OH-terminated amorphous HfO2 (6.7 OH nm⁻²), reaction FC6H4NH2 → FC6H4NH2* (which only swaps a proton with the surface), supercell area 1.19 nm², p_gas = 10 Pa by transition-state theory on optB88-vdW//r2SCAN+rVV10 (remark: r2SCAN+rVV10 missed its lab check on sticking probabilities; a lower path may exist; one patch of a glass that a learned potential made; the saddle may be that of another motion; the step only swaps a proton, and leaves the molecule whole) -> Arrhenius activation energy of the reaction from the adsorbed state at 250 °C 1.15 eV, log10 of the rate constant from the adsorbed state in s⁻¹ at 250 °C 2.0, log10 of forward reaction events per site per second at 250 °C, disregarding the reverse reaction 0.6
amorphous SiO2 with a methylated surface, used as a model of SiOCH, having 2.8 Si-CH3 and 1.4 OH per square nanometer, reaction [C5H9N2]* + RuO4 → [C5H9N2]O2RuO2* at a full inhibitor layer of 1,3-dimethylimidazol-2-ylidene (bound by IMe + H* → C5H9N2*; 0.7 per nm²), supercell area 1.45 nm², p_gas = 10 Pa by transition-state theory on HSE06-D3(BJ)//r2SCAN+rVV10 (remark: not checked against measurements; an unconfirmed saddle; one patch of a glass that a learned potential made; the slab may have a lower form; with estimated vibrations) -> Arrhenius activation energy of the reaction from the adsorbed state at 250 °C 0.63 eV, log10 of the rate constant from the adsorbed state in s⁻¹ at 250 °C 5.9, log10 of forward reaction events per site per second at 250 °C, disregarding the reverse reaction -1.8
amorphous Al2O3 with 7.2 OH per nm², reaction O-H* + Mo(NMe2)4 → O-Mo(NMe2)3* + HNMe2 (Mo(NMe2)4 = tetrakis(dimethylamido)molybdenum) at a full inhibitor layer of (dimethylamino)trimethylsilane (bound by SiMe3(NMe2) + H* → SiC3H9* + C2H7N; 2.7 per nm²), less one molecule per cell,, 1.11 nm² cell, gas at 10 Pa by transition-state theory on HSE06-D3(BJ)//r2SCAN+rVV10 (remark: not checked against measurements; its electronic state is in doubt; one patch of a glass that a learned potential made; the slab has a lower form; with estimated vibrations) -> Arrhenius activation energy of the reaction from the adsorbed state at 250 °C 1.11 eV, log10 of the rate constant from the adsorbed state in s⁻¹ at 250 °C -0.5, log10(k_−1/s⁻¹) for the reverse step at 250 °C 6.4, base-10 logarithm of the reactive sticking coefficient, 250 °C -10.5
clean tungsten (110) surface, reaction Mo(PhEt)2 → C16H19Mo* + H* (by C-H scission; Mo(PhEt)2 = bis(ethylbenzene)molybdenum) at a full inhibitor layer of butanal (bound by butanal → C4H7O* + ½ H2; 4.0 per nm²), less one molecule per cell,, supercell area 1.48 nm², p_gas = 10 Pa by transition-state theory on rev-vdW-DF2//r2SCAN+rVV10 (remark: not checked against measurements; with estimated vibrations) -> Arrhenius activation energy of the reaction from the adsorbed state at 250 °C 0.32 eV, log10 of the rate constant from the adsorbed state in s⁻¹ at 250 °C 8.5, log10(k_−1/s⁻¹) for the reverse step at 250 °C 4.5, base-10 logarithm of the reactive sticking coefficient, 250 °C -2.6
Si(100)-(2×1):H with one H per dimer atom, reaction Si-H* + Ru(dmpd)2 → Si-Ru(dmpd)* + Hdmpd (with further changes of bonds; Ru(dmpd)2 = bis(2,4-dimethylpentadienyl)ruthenium), supercell area 1.18 nm², p_gas = 10 Pa by transition-state theory on rev-vdW-DF2//r2SCAN+rVV10 (remark: this method missed its lab check on sticking probabilities; a lower path may exist; crowded by its periodic images; the saddle may be that of another motion; with estimated vibrations) -> Arrhenius activation energy of the reaction from the adsorbed state at 250 °C 1.30 eV, log10 of the rate constant from the adsorbed state in s⁻¹ at 250 °C -2.6, log10(k_−1/s⁻¹) for the reverse step at 250 °C 1.4, base-10 logarithm of the reactive sticking coefficient, 250 °C -15.5
AlN(0001) with 3/4 ML NH2 and 1/4 ML NH3 on the top-layer Al atoms, reaction N-H* + Ru(EtCp)(NC4H4) → N-Ru(EtCp)* + pyrrole (Ru(EtCp)(NC4H4) = (ethylcyclopentadienyl)(pyrrolyl)ruthenium), supercell area 1.00 nm², p_gas = 10 Pa by transition-state theory on HSE06-D3(BJ)//r2SCAN+rVV10 (remark: r2SCAN+rVV10 missed its lab check on sticking probabilities; a higher saddle may lie on the way; other bonds change too; the polar slab has an unscreened field) -> Arrhenius activation energy of the reaction from the adsorbed state at 250 °C 2.35 eV, log10 of the rate constant from the adsorbed state in s⁻¹ at 250 °C -9.0, log10(k_−1/s⁻¹) for the reverse step at 250 °C 5.9, base-10 logarithm of the reactive sticking coefficient, 250 °C -19.6
pristine TiN(100), reaction [C2H5O]* + Ru(PhEt)(Et-chd) → [C2H5O]Ru(PhEt)* + Et-chd (Ru(PhEt)(Et-chd) = (1-ethyl-1,4-cyclohexadiene)(ethylbenzene)ruthenium) at a full inhibitor layer of ethanol (bound by EtOH → C2H5O* + ½ H2; 6.7 per nm²), supercell area 1.78 nm², p_gas = 10 Pa by transition-state theory on rev-vdW-DF2//r2SCAN+rVV10 (remark: not checked against measurements; from a constrained structure, not a true saddle; its electronic state is in doubt; with estimated vibrations) -> Arrhenius activation energy of the reaction from the adsorbed state at 250 °C 6.09 eV, log10 of the rate constant from the adsorbed state in s⁻¹ at 250 °C -44.8
OH-terminated amorphous TiO2 (4.1 OH nm⁻²), reaction Ru(chd)(CO)3 → Ru(chd)(CO)2* + CO (Ru(chd)(CO)3 = tricarbonyl(1,3-cyclohexadiene)ruthenium), supercell area 1.46 nm², p_gas = 10 Pa by transition-state theory on HSE06-D3(BJ)//r2SCAN+rVV10 (remark: r2SCAN+rVV10 missed its lab check on sticking probabilities; a lower path may exist; one patch of a glass that a learned potential made) -> Arrhenius activation energy of the reaction from the adsorbed state at 250 °C 1.84 eV, log10 of the rate constant from the adsorbed state in s⁻¹ at 250 °C -4.5, log10(k_−1/s⁻¹) for the reverse step at 250 °C 8.0, base-10 logarithm of the reactive sticking coefficient, 250 °C -12.8
hydroxylated monoclinic ZrO2(-111), with 4.5 bridging OH per nm², reaction [C4H10O3P]H* + MoCl5 → [C4H10O3P]MoCl4* + HCl at a full inhibitor layer of butylphosphonic acid (bound by BuPO3H2 + OH* → PC4H10O3* + H2O; 4.5 per nm²), less one molecule per cell,, 1.33 nm² cell, gas at 10 Pa by transition-state theory on rev-vdW-DF2//r2SCAN+rVV10 (remark: not checked against measurements; an unconfirmed saddle; the reference layer relaxed to a lower form; with estimated vibrations) -> Arrhenius activation energy of the reaction from the adsorbed state at 400 °C 0.79 eV, log10 of the rate constant from the adsorbed state in s⁻¹ at 400 °C 6.1, base-10 logarithm of the reactive sticking coefficient, 400 °C -6.8
bare Mo(110), reaction benzaldehyde → C7H5O* + H* (by C-H scission), 1.12 nm² cell, gas at 10 Pa by transition-state theory on optB88-vdW//r2SCAN+rVV10 (remark: r2SCAN+rVV10 missed its lab check on sticking probabilities) -> Arrhenius activation energy of the reaction from the adsorbed state at 250 °C 0.58 eV, log10 of the rate constant from the adsorbed state in s⁻¹ at 250 °C 7.5, log10(k_−1/s⁻¹) for the reverse step at 250 °C 4.9, base-10 logarithm of the reactive sticking coefficient, 250 °C 0.0
clean ruthenium (0001) surface, reaction HfCp(NMe2)3 → C11H22HfN3* + H* (by C-H scission; HfCp(NMe2)3 = (cyclopentadienyl)tris(dimethylamido)hafnium) at a full inhibitor layer of benzotriazole (bound by benzotriazole → C6H5N3*; 1.9 per nm²), less one molecule per cell,, supercell area 1.57 nm², p_gas = 10 Pa by transition-state theory on rev-vdW-DF2//r2SCAN+rVV10 (remark: not checked against measurements; a spectator ligand has slipped on or left its metal; with estimated vibrations) -> Arrhenius activation energy of the reaction from the adsorbed state at 250 °C 0.42 eV, log10 of the rate constant from the adsorbed state in s⁻¹ at 250 °C 9.0, log10(k_−1/s⁻¹) for the reverse step at 250 °C 5.7, base-10 logarithm of the reactive sticking coefficient, 250 °C -2.5
OH-terminated amorphous InGaZnO4 (6.9 OH nm⁻²), reaction OH* + BuSH → SBu* + H2O (BuSH = butanethiol), supercell area 1.16 nm², p_gas = 10 Pa by transition-state theory on ωB97M-V//r2SCAN+rVV10 (remark: r2SCAN+rVV10 missed its lab check on sticking probabilities; one patch of a glass that a learned potential made; the slab has a lower form) -> Arrhenius activation energy of the reaction from the adsorbed state at 250 °C 0.35 eV, log10 of the rate constant from the adsorbed state in s⁻¹ at 250 °C 9.2, log10(k_−1/s⁻¹) for the reverse step at 250 °C 12.5, base-10 logarithm of the reactive sticking coefficient, 250 °C -0.8
amorphous WO3 surface bearing 4.1 OH groups per square nanometer, a model of the native oxide on W metal, reaction O-H* + hexyne → O-(hexyne·H)* (hexyne = 3-hexyne), supercell area 1.46 nm², p_gas = 10 Pa by transition-state theory on rev-vdW-DF2//r2SCAN+rVV10 (remark: this method missed its lab check on sticking probabilities; one patch of a glass that a learned potential made) -> Arrhenius activation energy of the reaction from the adsorbed state at 250 °C 0.89 eV, log10 of the rate constant from the adsorbed state in s⁻¹ at 250 °C 3.7, log10(k_−1/s⁻¹) for the reverse step at 250 °C -2.6, log10 of forward reaction events per site per second at 250 °C, disregarding the reverse reaction -2.0
pristine C54-TiSi2(001), reaction Si(nPr)(OMe)3 → C6H15O3Si* + H* (by C-H scission; Si(nPr)(OMe)3 = trimethoxy(propyl)silane), supercell area 1.57 nm², p_gas = 10 Pa by transition-state theory on rev-vdW-DF2//r2SCAN+rVV10 (remark: this method missed its lab check on sticking probabilities; a lower, reacted state exists; includes a rearrangement of the surface; the slab has a lower form; with estimated vibrations) -> Arrhenius activation energy of the reaction from the adsorbed state at 250 °C 0.94 eV, log10 of the rate constant from the adsorbed state in s⁻¹ at 250 °C 2.8
clean iridium (111) surface, reaction BuSH → SBu* + H* (by S-H scission; BuSH = butanethiol), supercell area 1.02 nm², p_gas = 10 Pa by transition-state theory on r2SCAN+rVV10 (remark: this method missed its lab check on sticking probabilities) -> Arrhenius activation energy of the reaction from the adsorbed state at 250 °C 0.15 eV, log10 of the pre-exponential factor for the reaction from the adsorbed state in s⁻¹ at 250 °C 13.0, log10 of the rate constant from the adsorbed state in s⁻¹ at 250 °C 11.5, log10(k_−1/s⁻¹) for the reverse step at 250 °C 3.0, base-10 logarithm of the reactive sticking coefficient, 250 °C 0.0
Cu2O(100) with 5.6 bridging OH/nm² (model of native copper oxide), reaction [C4H9S]* + HfCl4 → Cl* + [C4H9S]HfCl3 at a full inhibitor layer of butanethiol (bound by BuSH + OH* → C4H9S* + H2O; 5.6 per nm²), supercell area 1.43 nm², p_gas = 10 Pa by transition-state theory on rev-vdW-DF2//r2SCAN+rVV10 (remark: not checked against measurements; from a constrained structure, not a true saddle; with estimated vibrations) -> Arrhenius activation energy of the reaction from the adsorbed state at 250 °C 3.96 eV, log10 of the rate constant from the adsorbed state in s⁻¹ at 250 °C -25.6, base-10 logarithm of the reactive sticking coefficient, 250 °C -40.5